1. BaGa2GeS6 (space group P3): r2SCAN meta-GGA magnetization M 0.00 μ_B/atom